DFT results

OH-terminated amorphous HfO₂ (6.7 OH nm⁻²), Cl atom (in Cl3Ge; bonded to Ge; one of 3 alike) of reacted GeCl4 (split into Cl3Ge (on O) and Cl (on Hf)), adsorbed at an areal density of 0.84/nm² by r²SCAN ΔSCF on r²SCAN+rVV10 geometries (remark: its lab check passed, but had no case like this; one small patch, and a learned potential made the glass; other products may be lower) → core-level Cl 2p3/2 binding energy (from the vacuum level of the adsorbate-free surface, calibrated to one measured line) 204.67 eV